First-principles data

We ran HSE06 on FeTaO4 (I41md) and found that its calculated smallest valence-to-conduction band separation at the same k-point is 3.63 eV.
We ran HSE06 on orthorhombic S5Sc2Sr2 (Cmcm) and found that its calculated smallest valence-to-conduction band separation at the same k-point is 2.47 eV.
We ran HSEsol on Sr7Br12 (R-3) and found that its calculated smallest valence-to-conduction band separation at the same k-point is 1.73 eV, its density is 3.33 g/cm3 and its energy relative to competing phases is 78 meV per atom.
When tetragonal Bi4ClO8Ta (P4/mmm) is calculated with r2SCAN, the calculated smallest valence-to-conduction band separation at the same k-point is 2.13 eV.
We ran HSE06 on CuVN2 (I-42d) and found that its calculated smallest valence-to-conduction band separation at the same k-point is 1.39 eV.
When triclinic ordered Sr0.5Ca0.5PSe3 (P-1) is calculated with HSEsol, the calculated smallest valence-to-conduction band separation at the same k-point is 3.14 eV, the density is 4.36 g/cm3 and the energy relative to competing phases is 3 meV per atom.
We ran HSE06 on rhombohedral As2AuCs5 (R-3m) and found that its calculated smallest valence-to-conduction band separation at the same k-point is 1.78 eV and its calculated E_gap with SO coupling is 1.30 eV.
When orthorhombic germanium(IV) selenide (GeSe2) (Fdd2) is calculated with HSE06, the calculated smallest valence-to-conduction band separation at the same k-point is 2.53 eV. In experiments on GeSe2 (P21/c), the band gap is 2.5 eV (crystalline).